First-principles data

formula & symmetry & case & method & remark & result \\
\hline
orthorhombic Ir2Co3PtAl2 & No. 47 & biaxially strained by -1% in the (001) plane & DFT-PBEsol & - & cell volume per atom 12.6 A^3/atom \\
rhombohedral In7GaAs5Sb3 & No. 160 & - & vdW-DF & doubtful: it includes the strain energy of another functional's geometry & formation energy -0.16 eV atom⁻¹ \\